First-principles data

BaB2HfO6 (R-3)
functional: mBJ
remark: doubtful
hole mass (harmonic mean over directions): 3.550 m_e

HfSn2GeO8 (Pmmm)
functional: r2SCAN+rVV10
hole mass (harmonic mean over directions): 1.780 m_e

ScAlO3 (P21/m)
functional: TASK
remark: doubtful
hole mass (harmonic mean over directions): 2.412 m_e

TiSi3C4 (Amm2)
functional: GLLB-SC
remark: doubtful
hole mass (harmonic mean over directions): 0.830 m_e

KLiO (I4/mmm)
functional: LDA
remark: doubtful
hole mass (harmonic mean over directions): 3.903 m_e

MgCd2HgSSe3 (Pm)
functional: r2SCAN
hole mass (harmonic mean over directions): 0.280 m_e
highest zone-centre vibration of the computed cell: 313.4 cm⁻¹
energy of mixing from Cd3HgSSe3 and Mg3HgSSe3 in the Amm2 structure: 1.045 meV/atom

BeZnSi2Sb2P2 (C2)
functional: WC
hole mass (harmonic mean over directions): 0.189 m_e

HgZn2Te3 (Imm2)
functional: PBEsol
hole mass (harmonic mean over directions): 0.105 m_e
shear modulus (Hill average): 20.24 GPa
Young's modulus (Hill average): 53.14 GPa
Poisson's ratio (Hill average): 0.313
longitudinal speed of sound in a polycrystal: 3.351 km/s